Calculated properties

Compound	Space group	Theory	Result
triclinic Sr<sub>8</sub>NiRh<sub>2</sub>	#2	r²SCAN	electrons per atom (filled shells, Ni 3d) 9.3; band centre from the Fermi level (filled shells, Ni 3d) -1.24 eV; electrons per atom (filled shells, Rh 4d) 9.0; band centre from the Fermi level (filled shells, Rh 4d) -1.62 eV
monoclinic TlCoInF<sub>6</sub>	#12	r²SCAN+U	electrons per atom (filled shells, Tl 6s) 1.9; band centre from the valence band top (filled shells, Tl 6s) -3.59 eV; electrons per atom (filled shells, Tl 6p) 0.3; band centre from the valence band top (filled shells, Tl 6p) -3.90 eV; electrons per atom (filled shells, Co 3d) 7.1; band centre from the valence band top (filled shells, Co 3d) -2.12 eV
orthorhombic LaYAgAu	#38	r²SCAN	electrons per atom (filled shells, Ag 4d) 9.7; band centre from the Fermi level (filled shells, Ag 4d) -5.47 eV; electrons per atom (filled shells, Au 5d) 9.5; band centre from the Fermi level (filled shells, Au 5d) -5.00 eV
La5Cu4As4O4Cl2	I4/mmm	r²SCAN	electrons per atom (filled shells, Cl 3p) 5.4; band centre from the Fermi level (filled shells, Cl 3p) -4.24 eV